rutile-type TiO2 with 1 Lu and 1 Ta substituted on the Ti sublattice per 16-formula-unit cell, most stable ordering identified (Cm), optimized at zero stress / r²SCAN+rVV10 (remark: not checked against measurements; the rutile cell can't hold a distortion that may lower it) / Lu effective coordination number 6 / Δr_max(Lu) from the ideal site 0.05 Å / mean Ta–X distance (X = bonded atom) 1.977 Å / minimum bond length around Ta 1.948 Å / Ta effective coordination number 6 / Δr_max(Ta) from the ideal site 0.01 Å